Computed values

According to hybrid DFT (HSE06), BaSr3La4N4Se4 (space group P1) (remark: doubtful: it includes the strain energy of another functional's geometry) has a ΔH_mix relative to BaLaNSe (Pca21) and SrLaNSe (Pca21) of 6.879 meV atom⁻¹.